Computed values

formula & space group & system & method & remark & result \\
\hline
gaseous CoCp(vtms)⁺ & - & quartet, cation of: (cyclopentadienyl)(vinyltrimethylsilane)cobalt & ωB97X-D3(BJ) & a ground state's spin is unsure & ZPVE 6.551 eV \\
initially bare ZrN(100), after adsorbing 4.8 I per nm² & - & 0.84 nm² cell & rev-vdW-DF2//r2SCAN+rVV10 & - & work function (WF) 5.41 eV; work function shift with respect to the unmodified surface 2.68 eV \\
niobium arsenide & I4_1md & free-standing (100) nanofilm (thickness 0.69 nm), conduction along [001] at 300 K, 4 atomic planes thick & r2SCAN & not checked against measurements; magnetic here, unlike the bulk, perhaps spuriously; functionals differ widely on its moments; another spin state competes & conductance per unit width in the ballistic limit (Fermi energy shifted by -0.2 eV) 1.42 G₀/nm; conductance per unit width in the ballistic limit (Fermi energy shifted by -0.1 eV) 1.40 G₀/nm; conductance per unit width in the ballistic limit (Fermi energy shifted by +0.1 eV) 2.08 G₀/nm; conductance per unit width in the ballistic limit (Fermi energy shifted by +0.2 eV) 2.37 G₀/nm \\
the aqueous cleavage of the Si-N bond of Si(NH2)3-NH2 (a cluster model of silicon nitride) by OH⁻ & - & 6 further explicit waters, etchant at 1 mol/L, associative path & PBE0-D3(BJ)/SMD//B3LYP-D4 & this method missed its lab check; in ωB97M-V/SMD it lies below a neighboring minimum, so is no barrier from that side & relative Gibbs energy of TS2 (hydrogen transfer, 25 °C, separated reactants as zero) 19.0 kJ mol⁻¹; G_rel of the 3rd TS (Si–N bond scission with H transfer, T = 25 °C, zero at isolated reactants) 6.6 kJ mol⁻¹ \\
AlH3(N(CH3)3) adsorbed on Al-terminated Al3Ti(110) precovered with 7.1 Br per nm² & - & 1.4 nm² cell & rev-vdW-DF2 & the surface itself rearranges; an adsorbed state may be short-lived; the layer has a lower arrangement that the search missed; the search may have missed a lower arrangement of the layer; may include a further rebuilding of the surface & minimum Al(ads)-Al(surf) bond distance 2.93 Å; shortest adsorbate-to-substrate H–Al bond distance 1.72 Å; shortest adsorbate-to-substrate H–Ti bond distance 1.79 Å; internal Al-N bond length of the adsorbate 2.09 Å; largest C-N bond length inside the adsorbate 1.50 Å; largest Al-H bond length inside the adsorbate 1.73 Å \\
amorphous In-Ga oxide (In:Ga = 1:2) & - & O atom (bonded to 1 In and 2 Ga; 3.49 Å from the defect) at an O vacancy holding one H (charge -1; as H on metal; the missing O was bonded to 3 Ga; nearest metals Ga at 1.6 Å, In at 2.2 Å, Ga at 2.3 Å, Ga at 2.9 Å and Ga at 3.4 Å) & r2SCAN & not checked against measurements; a learned potential made the glass; metals trap two of the electrons, and in HSE06 such forms are almost never as stable as charge +1; without the cell's charged background, about 0.2 eV higher per unit of positive charge; with the core hole its sign may differ & ΔEB(O 1s, initial state) with respect to the pristine-film O average 0.06 eV; initial-state oxygen 1s core-electron binding energy minus that of the same atom without the defect 0.04 eV \\
a-InGaZnO (In:Ga:Zn = 2:3:1) & - & Ga atom (bonded to 4 O; 3.94 Å from the defect) at an O vacancy with one H 2.9 Å away (charge -1; as H on metal; the missing O was bonded to 2 In and 2 Ga; the metals nearest to the vacant site are Zn at 0.9 Å, In at 2.2 Å, In at 2.4 Å, Ga at 2.6 Å and Zn at 3.4 Å) & r2SCAN & not checked against measurements; a learned potential made the glass; metals trap two of the electrons, and in HSE06 such forms are almost never as stable as charge +1; without the cell's charged background, about 0.2 eV higher per unit of positive charge; with the core hole its sign may differ & ΔEB(Ga 1s, initial state) with respect to the pristine-film Ga average 0.39 eV; initial-state gallium 1s core-electron binding energy minus that of the same atom without the defect 0.34 eV \\
amorphous Ga-Zn oxide (Ga:Zn = 1:1) & - & Zn atom (bonded to 4 O; 2.92 Å from the defect) at an O vacancy with one H 4.0 Å away (charge -1; as H on metal; the missing O was bonded to 2 Ga and 2 Zn; the metals nearest to the vacant site are Ga at 1.3 Å, Zn at 1.8 Å, Zn at 2.1 Å, Zn at 3.2 Å and Zn at 3.4 Å) & LAK on r2SCAN geometries & such values missed their lab check; a learned potential made the glass; metals trap two of the electrons & C_Q(⁶⁷Zn) -29.5 MHz \\
surface reaction SiI4_ads → SiI3_ads + I_ads on NiSi(010) terminated by both Ni and Si atoms (axis convention b < a < c) & - & - & harmonic transition-state theory on r2SCAN+rVV10//rev-vdW-DF2 & the same calculation in rev-vdW-DF2 missed its lab check on barriers; an adsorbate has partly split; it probably has a faster way to split; an earlier saddle may be higher; a reactant or product has no intact minimum & log10 of the site-normalized backward rate constant in s⁻¹ at unit coverages, 300 °C 9.6 \\
hydroxylated hexagonal La2O3(0001), with 10.0 OH per nm² & - & surface O atom (bonded to 2 H and 2 La; donating an H bond to Cl, donating an H bond to O; 0.2 Å above the adsorbate-free surface's top heavy atom) beside intact adsorbed MoO2Cl2, coverage 0.83 per nm² & r2SCAN on r2SCAN+rVV10 geometries & one of several forms of this termination; the surface is metastable, as it has a lower form; partly dissociated, with a bond stretched by over 18%; a bond of the surface opens; a little less sure, as it converged slowly & Bader charge of O with the core hole (hole charge included) -0.86 e \\
an interstitial H2 molecule in amorphous In-Ga-Zn oxide (In:Ga:Zn = 4:2:3) & - & mean over sites beside voids & HSE06 & a learned potential made the glass; not checked against measurements & barrier height of the easiest single hop of H2 to a new site, charge state 0 1.32 eV \\
fluorinated β-Ga2O3(010) with 11.6 F/nm² & - & ligand transfer F* + SiBr(CH3)3 → Br* + SiF(CH3)3, which hands Br to a top Ga atom (originally bonded to 3 F and 2 O), 1.37 nm² surface cell & r2SCAN+rVV10 & this method missed its lab check on barriers; a more strongly bound state lies off this path; the ligand ends on another atom; the surface is metastable, as it has a lower form & overall activation energy with desorption included, taken as the largest climb from any state to a later one 0.58 eV \\
ordered Ga0.25Al0.75P & P-43m & Si(i) center, atomically ordered alloy & r2SCAN & the guest may have taken a host atom's site & r_min(Si–P), charge state q = +4 2.25 Å \\
a-InGaZnO (In:Ga:Zn = 1:1:2) & - & Ga atom (with a share of the trapped electrons; neighbours O at 1.91, 1.94 and 1.94 Å; nearest metal Ga at 2.44 Å; 1.54 Å from the defect) at an O vacancy holding one H (charge -1; as H on metal; the missing O was bonded to 2 Ga and 1 Zn; nearest metals Ga at 1.5 Å, Ga at 1.7 Å, Zn at 2.1 Å, Zn at 3.2 Å and Zn at 3.4 Å) & r2SCAN & not checked against measurements; a learned potential made the glass; metals trap two of the electrons, and in HSE06 such forms are almost never as stable as charge +1; without the cell's charged background, about 0.2 eV higher per unit of positive charge; with the core hole its sign may differ & ΔEB(Ga 1s, initial state) with respect to the pristine-film Ga average 0.02 eV; initial-state gallium 1s core-electron binding energy minus that of the same atom without the defect -0.02 eV \\
near-interface interstitial H atom in the Al2O3-on-Al0.25Ga0.75N(0001) stack & - & Ga-face (0001) Al0.25Ga0.75N/amorphous Al2O3 interface 1, 4.8 Å on the a-Al2O3 side, bonded to 1 O in charge state +1, to 1 Al in charge state -1 & HSE06 & one site in one model; this method missed its lab check; includes rebonding & mass-weighted displacement ΔQ between charge states +1 and -1 8.7 amu^½ Å \\
monoclinic ZrO2 & P21/c & Ge on Zr's site next to Mg on Zr's site, charge -1, spin 1/2, about C1 symmetry & DD-PBE0 on HSE06 geometries & this charge is never the stable one & summed spin population Σρ(Ge) -0.01 electrons; summed spin population Σρ(Mg) 0.00 electrons; summed spin population Σρ(O) 1.03 electrons; summed spin population Σρ(Zr) -0.02 electrons \\
rutile germanium dioxide & - & Ag(Ge) center, total magnetization (μB): 0 for q = +1, 1 for q = 0, metastable minimum for q = +1 & HISS & this method missed its lab check & trap level Et − Ev (0/+1) 1.12 eV; trap depth Ec − Et (0/+1) 3.92 eV \\
zircon-type hafnium silicate & - & Cu(Hf) center, charge +1, spin 2, about C1 symmetry, nucleus: O with 1 Si at 1.63 Å, 1 Cu at 1.97 Å and 1 Hf at 2.28 Å, 1.97 Å from the atom with the most spin & PBEsol on HSE06 geometries & a lower, rearranged state exists; the sign means little, as η is near 1 & oxygen-17 quadrupole coupling constant (QCC) 4.55 MHz \\
(101) face of alpha-cristobalite SiO2 carrying 4.9 hydroxyls per square nanometre as single silanols & - & surface O atom (bonded to Si, and to Al of the adsorbate; 0.4 Å below the adsorbate-free surface's top heavy atom) beside the adsorbed product of the step O-AlEt2* → O-AlHEt* + CH2=CH2 (earlier: AlEt3 monomer binds at O-H and loses Et as C2H6), adsorption density 0.61 nm⁻² & r2SCAN on r2SCAN+rVV10 geometries & the product may have lower forms & Q_Bader of O (ground state) -1.63 e; Bader charge of O with the core hole (hole charge included) -0.90 e \\
CH3CH2I(ad) → CH2CH2I(ad) + H(ad) on EtCp/Rh(111) (EtCp precoverage 1.9 × 10¹⁴ cm⁻²) & - & surface cell area 1.57 nm² & harmonic transition-state theory on rev-vdW-DF2 & this method missed its lab check on clean surfaces' barriers; the barrier may be too high, as the path starts above the reactants' lowest state; only an estimate, as no saddle converged; may be too fast, as any rise to the separated fragments isn't counted; a reactant or product has no intact minimum; further bonds break past the saddle & log10 of the forward rate constant in s⁻¹ at 200 °C 3.4; log10 of the forward rate constant in s⁻¹ at 300 °C 5.0; log10 of the forward rate constant in s⁻¹ at 400 °C 6.1 \\
AlN(10-10) surface with every topmost Al capped by one OH and every topmost N by one H & - & W atom (in F5W; bonded to 5 F, and to O of the surface) of the adsorbed product of the step O-H* + WF6 → O-WF5* + HF, adsorption density 1.08 nm⁻² & HSE06 ΔSCF on r2SCAN+rVV10 geometries & not checked against measurements; the surface is metastable, as it has a lower form; the product may have lower forms; less sure, as electrons probably drifted into a level that the hole pulls down; less sure for a transition metal in a compound & EB(W 4f7/2) − EB(W 4f7/2 of W bonded to 6 F in gas-phase WF6) -3.23 eV \\
BiSbTe3 & P2/m & Hf on Sb's site, an ordered alloy, in the growth that favours it most, with chemical potentials relative to the elements of -2.5 eV for Hf and 0 eV for Sb & r2SCAN+rVV10 with HSE06 band edges + a hydrogenic model with r2SCAN's band mass & an unsure finite-size correction; not checked against measurements & energy of formation for net charge 0 with the electron chemical potential at the VBM 0.80 eV \\
aqueous Zn(OH)(H2O)2-SeH + HBr reaction (Zn–Se cleavage, ZnSe cluster model) & - & reactants plus 3 explicit H2O, preformed etchant complex conc. 1 M, incoming group attaches to the metal first & r2SCAN-D4/SMD//B3LYP-D4 & this method missed its lab check; the change with temperature is unreliable; the metal has fewer neighbors than in many solids, so may react far more easily than its film; the metal may hold too few waters; ωB97M-V's barriers on metals are below measured ones & log10(k_Eyring/s⁻¹) per bond at 80 °C with 1 mol/L pre-associated etchant 5.1 \\
a-InGaZnO4 (6.9 OH/nm²) & - & surface Ga atom (bonded to 3 O, and to O of the adsorbate; 0.9 Å below the adsorbate-free surface's top heavy atom) beside the adsorbed product of the step O-H* + O-AlMe(OiPr)* → (O)2Al(OiPr)* + CH4 (earlier: AlMe2(OiPr) monomer binds at O-H and loses Me as CH4), adsorption density 0.86 nm⁻² & r2SCAN+rVV10 & one small patch, and a learned potential made the glass; the surface is metastable, as it has a lower form; the product may have lower forms & distance from Ga to its nearest bonded O neighbour 1.77 Å; longest Ga-O bond distance 1.88 Å; distance from surface Ga to the bonded O atom of the adsorbate 2.00 Å \\
cubic perovskite strontium titanate & - & Ag(Sr) center & r2SCAN & - & r_min(Ag–O), charge state q = +3 2.07 Å; Δr(Ag) from the lattice site, q = +3 0.63 Å; r_min(Ag–O), charge state q = +1 2.11 Å; Δr(Ag) from the lattice site, q = +1 0.74 Å \\
one B atom on free-standing monolayer h-BN with a four-atom hole (one B and its three neighbours) & - & - & rev-vdW-DF2 on r2SCAN+rVV10 geometries & barely checked against measurements & binding energy at the most stable site (relative to the free atom, positive if bound) 3.72 eV; relative stability vs an adatom on the pristine sheet at the deepest site (negative = more stable) -3.06 eV \\
4H-silicon carbide & P6_3mc & Ta(i) center, 4H polytype, charge +2, spin 1/2, about Cs symmetry, nucleus: C with 4 Si at 1.84 to 1.89 Å, 3.96 Å from the atom with the most spin, mean of 2 alike & r2SCAN on HSE06 geometries & in a test radical the isotropic part was over 25% off the all-electron value & A_iso(¹³C) 18.6 MHz; b(¹³C) (where A∥ = a + 2b) 1.45 MHz \\
RuAl(110) with 1.0 Cl per nm² on its terrace & - & etch step *RuCl + *Cl → RuCl2(g) (the Ru is an adatom, and takes Cl from the terrace), 1.00 nm² cell & RPBE//r2SCAN+rVV10 & not checked against measurements; a higher saddle may lie on the way; a lower path may exist; its electronic state is in doubt; r2SCAN+rVV10's magnetism here may be an artefact & reaction barrier 0.87 eV; Ea,rev (from the adsorbed products) 0.49 eV \\
Si(100)-(2×1), with one Cl on each dimer atom & - & one impact of a neutral 25 eV Xe atom, incident along the normal, on a line that passes 1.91 Å from Si 1.2 Å below the top and 0.14 Å from Si 2.5 Å below the top, slab at 0 K, depths below the host's highest atom, negative above it & r2SCAN molecular dynamics & one trajectory, not a mean & depth of the projectile at t = 67.8 fs -1.20 Å; depth of the projectile at t = 79.7 fs -0.55 Å; depth of the projectile at t = 95.3 fs 0.22 Å; depth of the projectile at t = 134.3 fs 1.44 Å; depth of the projectile at t = 282.7 fs 3.52 Å; depth of the projectile at t = 408.7 fs 3.26 Å \\
α-Al2O3 & R-3c & N on O's site next to interstitial Cu, charge -1, spin 1/2, about C1 symmetry, nucleus: Al with 5 O at 1.79 to 2.08 Å and 1 Cu at 2.12 Å, with the most spin & PBEsol on HSE06 geometries & this charge is never the stable one & ²⁷Al nuclear quadrupole coupling constant (NQCC) -16.9 MHz; net unpaired spin inside the atomic Voronoi polyhedron 0.189 electrons \\
Al substituting for Sc at the coincidence interface of Al3Sc(111) with N-terminated wurtzite AlN(000-1) & - & one antisite atom per 1.16 nm², matched at 4:13 surface cells, rotated by 13.9°, AlN strained by 3.2% and 3.2% & RPBE & not checked against measurements; an idealized interface, with no sites tried inside the AlN & E_seg at the most stable segregation site, relative to a substitutional site in bulk Al3Sc (negative if bound) -1.43 eV \\
bare Pd(111) surface & - & ordered monolayer of the amine C4H11N (R-NH2 → RNH2*, R = butyl) & rev-vdW-DF2 & this kind of calculation missed its lab check; r2SCAN+rVV10's magnetism here may be an artefact & most stable coverage by energy per molecule (among 3.81, 4.36 and 5.09) 3.81 molecules/nm² \\